Formula; Symmetry; Theory; Remark; Energy of formation [eV/atom]
hexagonal Ge3Si3N8; P-6; PBE; doubtful; -0.49
AlB3N2P2; P3m1; r2SCAN+rVV10; -; -0.23
orthorhombic InAlPAs; Pmm2; PW91; -; -0.40
cubic Sr2NiWO6; Fm-3m; r2SCAN; -; -2.65
NbW2Mo; P4mm; PET-OMat-S (machine-learned potential); -; -0.06
monoclinic PbGe2SiO8; P2; SevenNet-l3i5 (machine-learned potential); -; -1.56
hexagonal TaNbC2; P-6m2; PBEsol; -; -0.23
monoclinic AsTaCl8; P2; r2SCAN; doubtful: it includes the strain energy of another functional's geometry; -1.27
monoclinic HfTi3Si4; Pm; rev-vdW-DF2; -; -0.77
rhombohedral Ba2Hf7O16; R-3; PBEsol; -; -3.55
monoclinic Sc2TaNbO8; C2; PBEsol; -; -3.21
InGa2N3; Imm2; PBEsol; -; -0.36